## orthorhombic Pd$_4$AuCuSn$_2$ [Amm2]
r²SCAN results
volume: 16.2 Å³/atom

## elpasolite Cs$_2$AgScBr$_6$
LAK results
calculated smallest direct gap: 3.477 eV

## tetragonal ordered SnSe$_{0.5}$Te$_{0.5}$ [P4/nmm]
GGA-PBEsol results
volume: 28.7 Å³/atom

## orthorhombic CaYZn$_2$Ga$_4$ [Amm2]
r²SCAN results
volume: 18.9 Å³/atom

## tetragonal SrNi$_2$B$_2$N [I4/mmm]
GGA-PBEsol results
elastic constant C33: 197.4 GPa
elastic constant C44: 87.68 GPa
Drude plasma energy (mean over directions): 4.627 eV
Drude plasma energy (in the basal plane): 4.831 eV
Drude plasma energy (along c): 4.189 eV
resistivity times mean free path, ρλ (mean over directions): 9.689 10⁻¹⁶ Ω m²

## tetragonal RbAgSe [P4/nmm]
GGA-PBEsol results
bulk modulus: 27 GPa

## Rh4AgLi [Pmmm]
GGA-PBEsol results
density of states within about 0.2 eV of the Fermi level: 1.180 states/eV per atom

## monoclinic Sc$_2$InN$_3$ [C2/m]
r²SCAN results
formation energy: -1.41 eV/atom

## orthorhombic ordered PbS$_{0.75}$Se$_{0.25}$ [Pmmn], in the Hg$_4$S$_3$Se lattice
GGA-PBEsol results
lowest optical phonon at the zone centre (negative if imaginary): 20.04 cm⁻¹

## rhombohedral LaBiRuAlO$_6$ [R3]
DFT-LDA results
net magnetic moment: 0.10 μB/atom

## 27R-SiC, -3% uniaxial strain parallel to [1$\bar{1}$00]
r2SCAN0 results
calculated smallest direct gap: 5.192 eV
observed: unstrained SiC (cubic, F-43m): smallest direct gap = 6.0 eV (300 K)

## orthorhombic TaP [Pnma]
PET-OMAD-S (machine-learned potential) results
volume: 15.8 Å³/atom

## tetragonal La$_4$IrZn$_3$ [P4/mmm]
r²SCAN results
volume: 25.4 Å³/atom

## rhombohedral Hg$_7$Se$_6$Te [R3m], under 0.5 GPa pressure
GGA-PBEsol results
lowest optical phonon at the zone centre (negative if imaginary): 13.01 cm⁻¹

## ZrGaInAl [Pmmm]
DFT-LDA results
density of states within about 0.2 eV of the Fermi level: 0.393 states/eV per atom
mean Fermi velocity: 6.569 10⁵ m/s

## monoclinic Al$_6$AsP$_2$Sb$_3$ [C2/m]
r²SCAN results
lowest optical phonon at the zone centre (negative if imaginary): 80.39 cm⁻¹